Computed values

WMo3N4 in Cmc21
functional: r2SCAN
mass density: 10.84 g/cm^3
cohesive energy of the solid: 5.97 eV atom⁻¹
DOS at the Fermi level: 0.314 per eV per atom

TaNb3In10 in Amm2
functional: r2SCAN
mass density: 8.82 g/cm^3
energy relative to competing phases: 0 meV/atom
cohesive energy of the solid: 3.76 eV atom⁻¹
DOS at the Fermi level: 0.44 per eV per atom

Cs3Ba5Pt4Zn3C12P in P3m1, spin-paired calculation
functional: r2SCAN+rVV10
mass density: 5.81 g/cm^3
cohesive energy of the solid: 5.37 eV atom⁻¹
DOS at the Fermi level: 0.354 per eV per atom

Na2MoO2F4·H2O in P212121
functional: r2SCAN+rVV10
mass density: 3.16 g/cm^3
energy relative to competing phases: 2 meV/atom
cohesive energy of the solid: 4.42 eV atom⁻¹

Y2CuO4 in Cmce
functional: r2SCAN+U
mass density: 5.77 g/cm^3
energy relative to competing phases: 23 meV/atom

GaCrMo2O8 in Cmm2
functional: r2SCAN+U
mass density: 5.76 g/cm^3
energy relative to competing phases: 11 meV/atom

TaFeRuAl in F-43m
functional: r2SCAN
mass density: 11.11 g/cm^3
energy relative to competing phases: 32 meV/atom
cohesive energy of the solid: 6.14 eV atom⁻¹

AlZr2SiTe2 in P-4m2
functional: r2SCAN
mass density: 6.29 g/cm^3
energy relative to competing phases: 91 meV/atom
cohesive energy of the solid: 4.83 eV atom⁻¹
DOS at the Fermi level: 0.24 per eV per atom